The point defect Cu_Y in cubic Y2O3 in Ia-3 (charge +1, spin 1/2, on the Y site with 6 O at a mean 2.28 Å, about C1 symmetry, nucleus: O with 1 Cu at 1.91 Å and 3 Y at 2.35 to 2.74 Å, 3.05 Å from the atom with the most spin) was studied in r²SCAN on HSE06 geometries (remark: in a test radical the isotropic part was over 25% off the all-electron value), where its isotropic hyperfine interaction with the oxygen-17 nucleus equals -7.05 MHz and its uniaxial hyperfine constant b of the oxygen-17 nucleus (A∥ = a + 2b) equals -7.41 MHz.